We ran DFT (LDA) on NaLiTa2O6 in R3 and found that its E_f is -3.07 eV per atom.
When Cr3Se4 in C2/m (constrained to the Cr3Te4 lattice) is calculated with DFT (PBE), the DOS near EF (about ±0.2 eV) is 0.352 states/eV per atom, the DOS spin polarization near EF is 100 % and the largest atomic spin magnetic moment is 3.586 μ_B.
When K3SI in R3 is calculated with DFT (PBE), the compression modulus is 10 GPa.
When VAl in P4/mmm is calculated with DFT (PBE), the calculated electronic band gap is 0.00 eV.
When CdZn5O6 in Cm is calculated with DFT (PBE), the lattice parameter a is 12.25 Å, the b-axis length is 3.325 Å, the c-axis length is 7.922 Å, the crystallographic density Dx is 5.694 g cm⁻³, the average nearest-neighbour interatomic distance is 2.010 Å and the lattice angle β of the conventional cell is 104.7 degrees.
When ZrSi2GeO8 in P-1 (12 GPa) is calculated with PET-OMat-S (machine-learned potential), the mean atomic volume is 9.1 Å³/atom.
We ran DFT (r2SCAN) on PbNbO3 in I4/m and found that its DOS near EF (about ±0.4 eV) is 0.269 states/eV per atom.
When half-Heusler HfCoBi in F-43m is calculated with DFT (LDA), the mean atomic volume is 18.4 Å³/atom.
We ran DFT (PBE) on Ba2SnZrO6 in P4/mmm and found that its CBM effective mass is 0.40 m0.
When KFeTe2 in C2/c ((010)-plane biaxial strain: +3%, cell clamped out of plane) is calculated with DFT (PBE), the magnetic moment is 0.00 μB/atom.
When TiPt in R-3m is calculated with EAM (force field), the ΔE relative to the CsCl-type structure is 1.54 meV/atom.
We ran DFT (PBE) on ordered In0.5Al1.5O3 in R-3 (R3 site ordering, fraction of unlike pairs = 12%) (remark: doubtful: it includes the strain energy of another functional's geometry) and found that its relative energy vs. the R3 ordering with 50% heteroatomic pairs is 0.663 meV/atom.
We ran DFT (PBEsol) on ZrSiN2 in P4/mmm and found that its mean atomic volume is 11.1 Å³/atom.
When Pb4ZnS2Te3 in Cm is calculated with PET-OMat-S (machine-learned potential), the mean atomic volume is 32.8 Å³/atom.
Experimentally, unstrained SrTiO3 (perovskite, cubic, Pm-3m) has a bulk modulus of 172.03 GPa (298 K, isothermal, from single-crystal elastic constants, ultrasonic pulse). We ran SevenNet-0 (machine-learned potential) on strontium titanate in Pm-3m (constrained to the SrFeO3 lattice) and found that its compression modulus is 185 GPa.
When cubic perovskite barium titanate is calculated with GLLB-SC (remark: doubtful), the hole effective mass (harmonic mean over directions) is 2.294 m0.
When SiGe5N8 in Pm (+0.75% shear strain between [010] and [001]) is calculated with PBEsol+D3(BJ), the CBM effective mass is 0.27 m0.
We ran DFT (PBEsol) on Co2ZrSi2 in I4/mmm and found that its mean atomic volume is 13.2 Å³/atom.
We ran DFT (PBE) on TiW in Pm-3m (+1.2% strain applied along the [111] axis) and found that its lattice parameter a is 3.182 Å, its crystallographic density Dx is 11.95 g cm⁻³, its average nearest-neighbour interatomic distance is 2.745 Å, its shortest W nearest-neighbour distance is 2.745 Å, its d_max from W to its first coordination shell is 2.785 Å and its mean transverse strain ε_trans is -0.434 %.
When Zr2NbC in P63/mmc is calculated with PET-OMat-S (machine-learned potential), the elastic stiffness coefficient c44 is 20.84 GPa, the Poisson's ratio from the Hill-averaged bulk and shear moduli is 0.413, the polycrystalline longitudinal elastic wave velocity vl is 4.992 km/s, the polycrystalline shear wave velocity is 1.921 km/s and the Debye temperature derived from elastic moduli is 250.3 K.
We ran DFT (r2SCAN) on Ba2SrSn3O9 in P4/mmm and found that its mean atomic volume is 13.9 Å³/atom.
In the lab, La2Al2O6 (R-3c) shows a formation enthalpy of -3588 kJ/mol (298 K). We ran SevenNet-0+D3(BJ) (machine-learned potential) on lanthanum aluminate in P3m1 and found that its E_f is -2.89 eV per atom.
When MnAl (τ, P4/mmm) is measured, the ordered moment is 1.94 μB (for Mn). When L10 manganese aluminum is calculated with DFT (r2SCAN), the DOS near EF (about ±0.2 eV) is 0.483 states/eV per atom, the average Fermi velocity is 5.260 10⁵ m/s, the DOS spin polarization near EF is -46.04 % and the largest atomic spin magnetic moment is 2.648 μ_B.
We ran WC on LaAu2 in P6/mmm and found that its mean atomic volume is 23.4 Å³/atom.
When ordered InSe0.5S0.5 in P-6m2 (under uniaxial strain of -1.5% in the [11-20] direction, other dimensions fixed) is calculated with hybrid DFT (HSE06), the calculated electronic band gap is 1.25 eV.
When ScGa2AlN4 in P3m1 (+1.2% biaxial strain in the (0001) plane) is calculated with DFT (PBE), the hole effective mass (harmonic mean over directions) is 0.662 m0, the strain energy is 3.410 meV/atom and the average in-plane normal stress (+ tensile, − compressive) is 3.779 GPa.
When In5N2P3 in Imm2 (-1.5% strain applied along the [100] axis) is calculated with DFT (PBEsol), the mean atomic volume is 20.7 Å³/atom.
We ran DFT (PBEsol) on a 2D sheet of ZrHf2S6 (remark: doubtful) and found that its CBM effective mass is 0.43 m0.
When ZrW2MoN4 in P3m1 is calculated with LAK (remark: doubtful: it includes the strain energy of another functional's geometry), the E_f is -0.48 eV per atom.
We ran r2SCAN0 on scandium tantalate in Cmmm (constrained to the YTaO4 lattice) and found that its calculated direct band gap is 5.115 eV.
When WMoS3Te in P3m1 (under biaxial strain of -1.5% in the (0001) plane) is calculated with GW (G0W0 from LDA), the calculated direct band gap is 1.376 eV.
We ran DFT (PBEsol) on Ag2Co3 in R-3m (constrained to the Ag2Cu3 lattice) and found that its magnetic moment is 1.03 μB/atom.